compound & system & functional & remark & result \\
\hline
bare (010) surface of NiSi (space group Pnma, b < a and b < c) & Ti atom (bonded to 4 O, and to 2 Ni of the surface) of intact adsorbed Ti(OMe)4, θ = 0.89 nm⁻² & r²SCAN+rVV10 & the thin slab distorts; the surface is metastable, as it has a lower form; partly dissociated, with a bond stretched by over 18% & smallest bond length d(Ti–O) 1.77 angstrom; largest bonded Ti–O distance 2.21 angstrom; minimum adsorbate–substrate bond length d(Ti–Ni) 2.36 angstrom; d_max(Ti–Ni) to the surface 3.23 angstrom; z − z(top heavy atom of the adsorbate-free surface) 1.6 angstrom \\
chlorinated rutile TiO2(110), with 2.6 terminal Cl and 2.6 bridging Cl per nm² & surface Ti atom (bonded to 5 O, and to O of the adsorbate; 2.6 Å below the adsorbate-free surface's top heavy atom) beside intact adsorbed MeOH, θ = 0.87 nm⁻² & r²SCAN+rVV10 & - & smallest bond length d(Ti–O) 1.91 angstrom; largest bonded Ti–O distance 1.98 angstrom; d(Ti–O_ads) 2.07 angstrom \\